the W vacancy on Si-terminated C11b WSi2(001) (ideal cut, lowest-energy termination) was studied in RPBE (remark: not checked against measurements; this ideal face wouldn't be stable in equilibrium; may not be converged with the cell's size), where its ΔE_f^eff vs. stoichiometric bulk at 300 °C equals -0.23 eV.